DFT results

DFT (r2SCAN) run on CoPt8 (I4/mmm), (110) surface, 5.8 Å film finished: magnetic moment per atom = 0.34 μ_B/atom
DFT (r2SCAN) run on YAgAl (P-6m2), (11-20) surface, 4.6 Å film finished: mean nearest-neighbour distance = 2.778 Å, minimum distance between any two atoms = 2.668 Å
DFT (r2SCAN) run on monoclinic Ba2 Ca1 O6 Ta1 (C2/m) finished: average DOS within approximately ±0.4 eV of the Fermi level = 0.860 states/eV per atom
DFT (LDA) run on monoclinic Ag2 As1 Mn2 S6 (C2/m) (remark: not the ground state) finished: calculated bandgap energy = 0.00 eV
DFT-PBEsol run on cubic Cr1 Mn2 Ni1 (Fm3̄m), vanadium dopant on a chromium site, on 1 of 8 sublattice sites (remark: doubtful) finished: unit cell dimension a = 5.653 Å, ⟨d⟩ from the doped site to its 8 NNs = 2.458 Å, relative change in volume per atom = 0.486 %
DFT-PBEsol run on MgAl2Se2S2 (C2) finished: static dielectric constant ε0 = 7.8
TPSSh run on monoclinic Cd3 Hg2 Se2 Te3 (Cm) finished: calculated maximum bandgap in the neighbourhood of the Fermi energy = 0.679 eV, calculated energy separation between the highest filled and lowest empty states = 0.679 eV
MACE-MPA-0 (machine-learned potential) run on Hf4C3S (R-3m), neutral Hf vacancy (3-fold site), 32-atom cell, from the pure elements finished: formation energy E_f = 3.58 eV
hybrid DFT (HSE06) run on rhombohedral Ag8 Cu1 (0001) (R3̄), d_slab = 20.8 Å finished: work function Φ = 4.21 eV
WC run on monoclinic O4 Sb1 V1 (001) (P2₁/c), d_slab = 10.3 Å (remark: not the ground state) finished: work function Φ = 4.88 eV
PBEsol+D3+SOC run on GaSF (P3m1), sheet, 2 layers (remark: doubtful) finished: CBM depth below vacuum = 3.61 eV
rVV10 run on orthorhombic SiS2 (Ibam), C substituting for S, 1 in 24 finished: substitutional energy = 4.86 eV
DFT (r2SCAN) run on Cr1 Cu3 Pd3, thin (0001)-oriented layer, ~11 Å thick, indexed on the ordered crystal's axes (remark: not the ground state) finished: work function Φ = 4.88 eV
DFT (r2SCAN) run on In2AlTe4 (I-42m), (101) surface, 5.7 Å film finished: γ_surf = 0.19 J m⁻²
DFT (r2SCAN) run on beta-sodium azide, phosphorus dopant on a nitrogen site (P_N) (4-fold site), on 1 of 39 sublattice sites finished: unit cell dimension a = 3.660 Å, unit-cell edge length c = 15.33 Å, d_avg (doped site to nearest atom) = 1.574 Å, relative change in volume per atom = 3.284 %
SevenNet-0+D3(BJ) (machine-learned potential) run on trigonal Bi1 F6 Hg1 Na1 (P3), neutral fluorine vacancy defect (Vac_F) (next to 2 Bi, 8 F, 1 Hg and 1 Na), vs. pure elements, 27 atoms/cell finished: formation energy E_f = 2.67 eV